Q: What does HSE06+D3(BJ) give for NbSeS (space group No. 6) (remark: doubtful: the cell and its end members may not have kept one structure)?
A: The ΔH_mix relative to NbSe₂ (R3m) and NbS₂ (R3m) is -2.621 meV per atom.